Computed values

According to transition-state theory on optB88-vdW//r2SCAN+rVV10, the reaction Ru(chd)(CO)2* + H2 → RuH(CO)2(chd·H)* (and then RuC8H10O2 leaves to the gas) on methylated amorphous SiO2 (a model of SiOCH), with 2.8 Si-CH3 and 1.4 OH per nm², carrying the product of Ru(chd)(CO)3 → Ru(chd)(CO)2* + CO (surface cell area 1.45 nm², p = 10 Pa) (remark: not checked against measurements; one patch of a glass that a learned potential made; the slab may have a lower form) has a log10 of the rate constant from the adsorbed state in s⁻¹ at 250 °C of 5.1.

At the r2SCAN+rVV10 level, the reaction Al(acac)2* + Hacac(g) → Al(acac)3* + H* (on O) at a top Al atom (originally bonded to 3 O) on bare α-Al2O3(0001) (1.37 nm² cell) (remark: not checked against measurements; a state may be metastable; crowded by its periodic images) shows a ΔE_uptake of the ligand of -2.12 eV.

According to r2SCAN+rVV10 on rescaled PBEsol geometries, the step running along the [1-10] direction on the (110) facet of Ag (Fm-3m) (vicinal model: unreconstructed (7 7 -1), single-height steps, terrace width = 14.2 Å) (remark: rough, as it depends on the slab's thickness; such dipoles came out smaller than the few measured ones) has a step dipole moment per repeat unit (positive when it reduces the work function) of 0.002 D.

At the HSE06 level, substitutional defect Ag_Se in an unsupported 2H-MoSe2 sheet one monolayer thick (remark: a lower bound, as the guest's own compounds aren't counted; not checked against measurements) shows an E_f (q = 0, Mo-rich, μ_Ag = μ(fcc Ag)) of 1.91 eV and an E_f (q = 0, Se-rich, μ_Ag = μ(fcc Ag)) of 3.06 eV.

According to PBEsol, NiSi (MnP prototype), (111) twin boundary, H interstitial (solute coverage of one atom per 1.14 nm²) (remark: not checked against measurements; the cut leaves faces that lie above the crystal's plain ones) has a Δ(2γ_int) per solute atom in the Rice-Wang model, solute at its most stable site on either fracture surface (negative = embrittling) of -0.73 eV.

According to r²SCAN, the complex formed by a vacancy and H at an interstitial site in Ge (at the measured lattice, charge -3, atom: Ge with 1 H at 1.54 Å and 3 Ge at 2.43 to 2.44 Å, 1.5 Å from the defect) has a ground-state Bader charge of Ge of 0.25 e and a Ge Bader charge variation ΔQ with respect to the perfect lattice of 0.25 e.

At the PBEsol ΔSCF on r2SCAN+rVV10 geometries level, an N atom (in H3N2; bonded to H and N, and to 2 Ru of the surface) of the adsorbed product of the step N2H4 → NHNH2* + H* (N2H4 dissociates at a bond to H) on bare Ru(0001) (coverage 0.99 per nm²) (remark: not checked against measurements; the product may have lower forms) shows an EB(N 1s) + Φ(adsorbate-free surface) − EB(N 1s, N bonded to 2 H and N in N2H4 gas) of -1.42 eV.

According to transition-state theory on r2SCAN+rVV10, one Kr atom in a-HfSiO4 (closest guest–host pair Kr···O at 2.67 Å, in one cell's bottleneck, bounded by a ring of 4 Hf, 2 Si and 6 O and centred 2.04 Å from the nearest atom of the glass without the guest) (remark: not checked against measurements; a learned potential made the glass; the top is approximate, as no saddle converged; uncertain by an order of magnitude or more; a real film may be far more permeable) has a log10 of that cell's dilute-gas permeability in mol/(m s Pa) at 25 °C of -48.5, a log10 of that cell's dilute-gas permeability in mol/(m s Pa) at 200 °C of -35.9, a log10 of that cell's dilute-gas permeability in mol/(m s Pa) at 400 °C of -29.5 and a log10 of that cell's dilute-gas permeability in mol/(m s Pa) at 900 °C of -23.0.

According to PBEsol on rescaled r2SCAN geometries, vacancy-trapped bromine in Mo (Im-3m) (equilibrium vacancies, 1 bar HBr + 1 bar H2, compound formation excluded) (remark: not checked against measurements) has a log10 of the bromine solubility (atoms per host atom) at 100 °C of -47.8, a log10 of the bromine solubility (atoms per host atom) at 400 °C of -28.4 and a log10 of the bromine solubility (atoms per host atom) at 800 °C of -19.3.

At the PBE0-D3(BJ)/SMD//B3LYP-D4 level, Zr–O bond cleavage in ZrF3-OZr(OH)3 (a cluster model of ZrO2) by HF together with H3O⁺ in aqueous solution (3 additional explicit water molecules, 1 M preassociated etchant, incoming ligand binds to the metal first) (remark: this method missed its lab check; includes the metal's uptake of water; the metal may hold too few waters; forms with a further bridge, which can be much lower, were left out) shows a ΔG(separated reactants → product complex) at 25 °C of -134.0 kJ mol⁻¹.

At the r²SCAN level, an O atom (bonded to 4 In; 2.93 Å from the defect) at an O vacancy holding one H (charge +1; as H on metal; the missing O was bonded to 4 In; nearest metals In at 2.2 Å, In at 2.2 Å, In at 2.3 Å, In at 2.3 Å and In at 3.4 Å) in amorphous In-Ga-Zn-O (In:Ga:Zn = 10:1:1) (remark: not checked against measurements; a learned potential made the glass; without the cell's charged background, about 0.2 eV higher per unit of positive charge; with the core hole its sign may differ) shows an O 1s binding energy shift without final-state effects, relative to the O average in the defect-free film of 0.35 eV and an O 1s binding energy shift in the initial-state approximation, relative to the same atom without the defect of 0.08 eV.

According to one-shot HSE06 on r2SCAN+rVV10 orbitals and geometries, a vacuum-separated HfO2 (010) slab containing 6 cation layers and constructed from the monoclinic structure (space group P21/c) (uncapped, biaxial strain: +3%) (remark: not checked against measurements; the k-mesh can miss a band edge) has an ionisation energy (mean of both faces) of 8.78 eV, an Eea averaged over the two sides of 3.35 eV and a calculated band-gap energy (counting any surface states) of 5.43 eV.